Calculated properties

Q: What does r2SCAN give for the point defect Y_La in BaLa2O4 (space group Fd-3m) (1 in every 8 substituted) (remark: doubtful: it includes the strain energy of another functional's geometry)?
A: The energy of substitution is -0.42 eV.

Task: estimate the PBEsol result for the point defect Cd_Ta in fergusonite yttrium tantalate (space group C2/c) (1 in every 4 substituted).
Answer: energy of substitution 12.10 eV

Task: estimate the rVV10 result for the point defect Cd_Ga (next to 1 Au and 4 Te) in AuGaTe2 (space group P1) (1 in every 8 substituted).
Answer: energy of substitution 0.12 eV

Q: What does MS-B86bl give for the point defect W_Cu in Cu3Sn (space group P6_3/mmc) (1 in every 18 substituted) (remark: doubtful: it includes the strain energy of another functional's geometry)?
A: The energy of substitution is 2.17 eV.

Q: What does PBEsol give for the point defect Ag_Mn (5-fold site) in manganese(II) nitride (space group I4/mmm) (1 in every 24 substituted)?
A: The energy of substitution is 3.09 eV.

Task: estimate the SevenNet-l3i5 (machine-learned potential) result for the point defect Ag_Ti in Ti2MoSb (space group P4/mmm) (1 in every 16 substituted).
Answer: energy of substitution 1.31 eV

Q: What does MACE-MPA-0 (machine-learned potential) give for the point defect Au_Pt (site 2 of 2) in α-NbPt3 (1 in every 24 substituted)?
A: The energy of substitution is 0.88 eV.

Task: estimate the optPBE-vdW result for the point defect Zr_Nb (site 2 of 2) in Nb2MoO8 (space group P1) (1 in every 6 substituted) (remark: doubtful: it includes the strain energy of another functional's geometry).
Answer: energy of substitution 0.26 eV

Q: What does r2SCAN+rVV10 give for the point defect Cd_Tl in Tl2PdCl3Br (space group Amm2) (1 in every 8 substituted)?
A: The energy of substitution is 0.82 eV.

Task: estimate the r2SCAN+D3(BJ)-ATM+SOC result for the point defect Ga_Al in Sc9ZrAl2 (space group P4/mmm) (1 in every 4 substituted).
Answer: energy of substitution -0.32 eV

Task: estimate the HSE06 result for Lu substituting for Gd in GdLa3O (space group Cmmm) (1 in 6) (remark: doubtful: it includes the strain energy of another functional's geometry).
Answer: energy of substitution -0.13 eV

Task: estimate the r2SCAN result for the point defect Sn_Pb (site 3 of 4) in Pb8S6SeTe (space group P2/m) (1 in every 16 substituted).
Answer: energy of substitution 0.58 eV

Q: What does HSE06 give for the point defect Ga_Al in CaScAu4Al2 (space group R-3m) (1 in every 8 substituted) (remark: doubtful: it includes the strain energy of another functional's geometry)?
A: The energy of substitution is 0.29 eV.

Q: What does SOGGA11 give for Ge substituting for Pt in PtTe2 (space group P-3m1) (1 in 9) (remark: doubtful: it relaxed to a cell whose proportions differ from the given one's by over 8%)?
A: The energy of substitution is 1.15 eV.

Q: What does LDA give for B substituting for N in V3Ga2N (space group P4132) (1 in 4) (remark: doubtful: it includes the strain energy of another functional's geometry)?
A: The energy of substitution is 2.52 eV.

Task: estimate the LAK result for the point defect Pd_Ir (site 1 of 2) in Ti6Ir7Al16 (space group Fm-3m) (1 in every 7 substituted) (remark: doubtful: it includes the strain energy of another functional's geometry).
Answer: energy of substitution 0.80 eV

Task: estimate the r2SCAN result for the point defect Ti_Ge in cristobalite-type germanium dioxide (space group P4_12_12) (1 in every 8 substituted).
Answer: energy of substitution -4.24 eV

Task: estimate the LDA result for the point defect Hf_Nb (3-fold site) in Nb3GaC2 (space group P6_3/mmc) (1 in every 24 substituted) (remark: doubtful: it includes the strain energy of another functional's geometry).
Answer: energy of substitution -0.59 eV

Q: What does HSE06 give for the point defect Cl_Se (site 1 of 3) in Bi3AsSe3 (space group P2_1/m) (1 in every 12 substituted) (remark: doubtful: it includes the strain energy of another functional's geometry)?
A: The energy of substitution is -0.52 eV.

Task: estimate the r2SCAN result for the point defect Ba_Sr in SrZn4Si3 (space group P4/mmm) (1 in every 4 substituted).
Answer: energy of substitution 0.05 eV

Task: estimate the PBEsol result for S substituting for Cl in a sheet of TlOCl (1 in 8).
Answer: energy of substitution 2.44 eV

Q: What does LDA give for the point defect Se_Br in InSb2O4Br (space group P4/mmm) (1 in every 4 substituted) (remark: doubtful: it includes the strain energy of another functional's geometry)?
A: The energy of substitution is 2.12 eV.

Task: estimate the PET-OMAD-S (machine-learned potential) result for the point defect P_Sn (6-fold site) in AgIn3Sn2S8 (space group R3m) (1 in every 4 substituted).
Answer: energy of substitution 1.09 eV

Q: What does rev-vdW-DF2 give for the point defect Ta_Sb (site 1 of 3) in SbTe (space group P-3m1) (1 in every 18 substituted)?
A: The energy of substitution is 0.79 eV.